Q: What does r²SCAN give for strontium arsenide (Sr3As2) (Immm, orthorhombic)?
A: The a-axis length is 4.614 Å, the lattice parameter b is 6.001 Å, the unit-cell edge length c is 14.59 Å, the mass per unit volume is 3.393 g/cm3, the avg. NN distance r_NN is 3.109 Å and the shortest interatomic distance is 3.095 Å.

Task: estimate the TM result for a (0001)-oriented surface of RhZn2Ga (P6_3/mmc, hexagonal) (4.0 Å thin film) (remark: doubtful).
Answer: average DOS within approximately ±0.2 eV of the Fermi level 0.550 states/eV per atom

Q: What does r²SCAN give for a neutral Ga vacancy (site 6 of 7) in Ga7N2P3As2 (P1) (28-atom cell)?
A: The maximum atomic displacement in the host lattice is 0.459 Å.

Task: estimate the PBEsol result for Ti-site Li (LiTi) in Ti2AlN (P6_3/mmc, hexagonal) (site fraction 1/16).
Answer: substitutional energy 2.00 eV

Task: estimate the r²SCAN result for a (100)-oriented surface of LaAg3Al (I4mm, tetragonal) (4.3 Å thin film).
Answer: surface energy σ 1.00 J/m^2

Task: estimate the PBEsol result for a (100)-oriented surface of TaPt5 (C2/m, monoclinic) (12.6 Å thin film).
Answer: average DOS within approximately ±0.2 eV of the Fermi level 0.870 states/eV per atom

Q: What does HISS give for a (110)-oriented surface of ScTa4Fe5 (P4/mmm, tetragonal) (6.4 Å thin film) (remark: doubtful)?
A: The WF is 4.45 eV.

Task: estimate the PBEsol result for a neutral O vacancy (site 1 of 2) in MgV2HfO6 (R3) (40-atom cell, from the pure elements).
Answer: E_f 6.02 eV

Task: estimate the HSE06 result for the (11-20) surface of ZrPtGe (P63mc) (8.6 Å film) (remark: doubtful: it includes the strain energy of another functional's geometry).
Answer: surface energy σ 2.06 J/m^2

Task: estimate the r²SCAN result for a (101)-oriented surface of Nb4CoAs (P4/mcc, tetragonal) (7.8 Å thin film).
Answer: avg. NN distance r_NN 2.524 Å, distance between the top and bottom atomic planes of the slab 6.685 Å and shortest interatomic distance 2.360 Å

Q: What does PBEsol give for WVO4 (Pmn2_1, orthorhombic)?
A: The average DOS within approximately ±0.4 eV of the Fermi level is 0.463 states/eV per atom, the DOS spin polarization near E_F is 34.51 % and the max. atomic spin moment m_s is 1.154 Bohr magnetons.

Q: What does MACE-MPA-0+D3(BJ) (machine-learned potential) give for Sb2SeTe2 (P-1, triclinic)?
A: The arithmetic mean of the Voigt and Reuss shear moduli is 16.69 GPa, the VRH Young's modulus is 43.01 GPa and the Poisson's ratio (Voigt–Reuss–Hill average) is 0.289.

Q: What does r2SCAN+rVV10 give for scandium monoselenide (ScSe) (P-6m2, hexagonal)?
A: The ΔH_f is -1.76 eV/atom.

Task: estimate the PBEsol result for In-site Pb (PbIn) (site 2 of 2) in Gd3InO6 (R-3, rhombohedral) (site fraction 1/4).
Answer: a-axis length 9.684 Å, unit-cell edge length c 11.11 Å, average distance from the dopant site to its 6 nearest neighbors 2.356 Å and relative variation of the volume per atom 1.457 %

Task: estimate the HSE06 result for a (101)-oriented surface of TaPd (P4/mmm, tetragonal) (11.5 Å thin film).
Answer: theoretical band-gap energy 0.00 eV

Task: estimate the MACE-MPA-0 (machine-learned potential) result for a (010)-oriented surface of In5P2As2Sb (Cm, monoclinic) (6.5 Å thin film).
Answer: surface energy σ 0.47 J/m^2

Q: What does r2SCAN-L give for Y2NiPdAs2 (Pmc21)?
A: The average DOS within approximately ±0.4 eV of the Fermi level is 0.392 states/eV per atom.

Task: estimate the PBEsol result for neutral Zr on the Mg site (ZrMg) (site 1 of 2) in Mg4ZrNb3N8 (R-3m, rhombohedral) (supercell size: 32 atoms).
Answer: average DOS within approximately ±0.4 eV of the Fermi level 0.317 states/eV per atom

Q: What does HSE06+D3(BJ) give for Sn-site Pb (PbSn) in HfSnTe4 (P3m1, trigonal) (site fraction 1/4) (remark: doubtful: it includes the strain energy of another functional's geometry)?
A: The substitutional energy is 0.83 eV.

Task: estimate the HSE06 result for a (100)-oriented surface of cobalt monogermanide (CoGe) (Pnma, orthorhombic) (5.4 Å thin film) (remark: doubtful: the cells may be in different spin or electronic states, so their differences needn't come from the stated change).
Answer: average DOS within approximately ±0.2 eV of the Fermi level 0.268 states/eV per atom

Q: What does HSE03 give for Ag-site Pt (PtAg) in AgCu4Bi (F-43m, cubic) (site fraction 1/4) (remark: doubtful)?
A: The average DOS within approximately ±0.4 eV of the Fermi level is 0.227 states/eV per atom.

Task: estimate the r2SCAN+rVV10 result for a (101)-oriented surface of cobalt distannide (CoSn2) (I4/mcm, tetragonal) (6.1 Å thin film).
Answer: WF 4.41 eV

Task: estimate the r²SCAN result for MgPbSSe (P-6m2, hexagonal) (remark: doubtful).
Answer: electron effective mass m* 0.68 mₑ

Q: What does HSE06 give for AlIn2As3 (Cmc2_1, orthorhombic)?
A: The hole effective mass m_h* harmonically averaged over directions is 0.175 mₑ, the arithmetic mean of the Voigt and Reuss shear moduli is 33.67 GPa, the VRH Young's modulus is 85.88 GPa, the energy of mixing ΔE_mix (reference states: InAs and AlAs, both in space group P63mc) is 0.568 meV atom⁻¹, the Poisson's ratio (Voigt–Reuss–Hill average) is 0.275 and the H_V (empirical estimate) is 5.084 GPa.

Task: estimate the rVV10 result for a sheet of HgB2C8N8 (P-3m1, trigonal) (1-layer slab).
Answer: ΔH_f 0.32 eV/atom

Task: estimate the r2SCAN+rVV10 result for Sn-site As (AsSn) (site 2 of 2) in Sn3Te4 (R-3m, rhombohedral) (site fraction 1/12).
Answer: substitutional energy 0.75 eV

Q: What does PET-OMat-S (machine-learned potential) give for As-site S (SAs) (site 1 of 3) in SrPt4As6 (C2/c, monoclinic) (site fraction 1/24)?
A: The substitutional energy is 0.21 eV.

Task: estimate the r²SCAN result for a (010)-oriented surface of Cs2CaClI3 (Immm, orthorhombic) (6.0 Å thin film).
Answer: surface energy σ 0.13 J/m^2

Q: What does r²SCAN give for the neutral Cu interstitial (Cu_i) in ZnIrF6 (R-3, rhombohedral) (supercell size: 32 atoms)?
A: The net spin magnetisation per cell is 3 Bohr magnetons and the max. atomic spin moment m_s is 0.523 Bohr magnetons.

Q: What does PBEsol give for LaPdGa2Si (Imm2, orthorhombic)?
A: The average DOS within approximately ±0.2 eV of the Fermi level is 0.253 states/eV per atom, the arithmetic mean of the Voigt and Reuss shear moduli is 47.94 GPa, the VRH Young's modulus is 125.0 GPa, the Poisson's ratio (Voigt–Reuss–Hill average) is 0.303, the speed of sound (longitudinal, polycrystalline) is 4.785 km s⁻¹ and the isotropic aggregate V_S is 2.542 km s⁻¹.

Task: estimate the r²SCAN result for a neutral Au monovacancy (v_Au) in V3Au2 (I4/mmm, tetragonal) (supercell size: 25 atoms).
Answer: average DOS within approximately ±0.4 eV of the Fermi level 0.802 states/eV per atom

Task: estimate the r²SCAN result for P substituting for Se (next to 1 Ga and 3 Zn) in AgZn2GaSe4 (Pm) (1 in 16).
Answer: a-axis length 6.734 Å, lattice parameter b 3.971 Å, unit-cell edge length c 7.083 Å, average distance from the dopant site to its 4 nearest neighbors 2.332 Å and relative variation of the volume per atom -1.256 %